* short-circuited thin-film capacitor of (001)-oriented P4mm BaTiO3 contacted by the SrO planes of two SrRuO3(001) electrodes, 17 cation layers, TiO2-terminated, -2.2% biaxial strain, cubic perovskite SrRuO3 strained to match the film, abrupt interfaces, single domain, layers numbered from the interface the polarization points away from: r2SCAN+rVV10 (remark: not checked against measurements) mean cation Bader charge in cation plane 13 2.28 e, mean cation Bader charge in cation plane 14 1.56 e, mean cation Bader charge in cation plane 15 2.28 e, mean cation Bader charge in cation plane 16 1.56 e, mean cation Bader charge in cation plane 17 2.28 e
* a shorted capacitor of tetragonal (P4mm) BaTiO3 (001) between Ni-ended NiAl(001) electrodes, 17 cation planes thick, ending in BaO, CsCl-type NiAl strained to fit the film, abrupt single-domain model, planes counted from the interface that the polarization points away from: r2SCAN+rVV10 (remark: not checked against measurements) mean cation Bader charge in cation plane 13 1.56 e, mean cation Bader charge in cation plane 14 2.29 e, mean cation Bader charge in cation plane 15 1.56 e, mean cation Bader charge in cation plane 16 2.27 e, mean cation Bader charge in cation plane 17 1.50 e
* tetragonal P4mm PbTiO3(001) ferroelectric capacitor with Pt(001) electrodes under short-circuit boundary conditions, 21 cation planes thick, ending in PbO, fcc Pt strained to fit the film, abrupt single-domain model, planes counted from the interface that the polarization points away from: r2SCAN+rVV10 (remark: not checked against measurements) mean cation Bader charge in cation plane 13 1.43 e, mean cation Bader charge in cation plane 14 2.29 e, mean cation Bader charge in cation plane 15 1.43 e, mean cation Bader charge in cation plane 16 2.29 e, mean cation Bader charge in cation plane 17 1.43 e, mean cation Bader charge in cation plane 18 2.29 e